First-principles data

Li3PS4 [I-42m], (100) surface, 11.1 Å film by DFT-PBEsol => electron affinity χ 3.48 eV
Al10Sb5PAs4 [P1, triclinic], P_As (q = 0) (site 4 of 4), 40-atom cell by DFT-PBEsol => mean outward relaxation of the nearest neighbours around the defect -0.068 Å, maximum atomic displacement in the host lattice 0.072 Å
Al3PAs2 [P3m1], (11-20) surface, 6.0 Å film by PBE+D3 (remark: doubtful: it includes the strain energy of another functional's geometry) => surface formation energy 1.03 J/m2
PdNi [R-3m, rhombohedral], (11-20) surface plane, 5.3 Å film by DFT-PBE => density of electronic states g(E) within roughly 0.2 eV on either side of the Fermi level 1.715 states/eV per atom, DOS spin polarization near EF -83.55 %, largest local magnetic moment (spin contribution) 0.953 Bohr magnetons
Ru2Ni2Cu [C2/m, monoclinic], (001) surface plane, 10.8 Å film by PET-OMat-S (machine-learned potential) => surface formation energy 3.03 J/m2
PdCd3, (111) film, about 7 Å thick, with Al for the outermost Cd by WC => calculated band-gap energy 0.00 eV
MnFe6 [C2/m, monoclinic] by MACE-MPA-0 (machine-learned potential) (remark: without LO-TO splitting) => top zone-centre optical mode 165 cm⁻¹
Li4Zn4As3P [P-43m, cubic] by DFT (LDA) => calculated band-gap energy 0.85 eV
beta-tin [I41/amd, tetragonal], (100) surface plane, 14.8 Å film by DFT-PBEsol (remark: doubtful: it includes the strain energy of another functional's geometry) => surface formation energy 0.59 J/m2; vs experiment: Sn (I41/amd): mean surface energy = 0.68 J/m² (polycrystal)
Cd2HgSSe2 [Imm2, orthorhombic], (100) surface plane, 6.4 Å film by PBE+D3 => calculated minimum direct energy gap 1.245 eV
tungsten disulfide (WS2), nanosheet by DFT (LDA) => ionization potential (IP) 5.94 eV
TaC [F-43m], (110) surface, 6.8 Å film by revPBE => electron affinity χ 3.93 eV
CuAl [P4/mmm, tetragonal] by DFT-PBE => density of electronic states g(E) within roughly 0.2 eV on either side of the Fermi level 0.346 states/eV per atom
Ta3Hf2C5 [Cm] by LAK (remark: doubtful: it includes the strain energy of another functional's geometry) => enthalpy of formation -0.20 eV per atom
VFeCoAl [F-43m, cubic], (110) surface plane, 4.0 Å film by DFT (LDA) => surface formation energy 2.64 J/m2
PdSe2 [Pa-3], Co substituting for Pd, 1 in 8 by optB88-vdW => density of electronic states g(E) within roughly 0.4 eV on either side of the Fermi level 0.582 states/eV per atom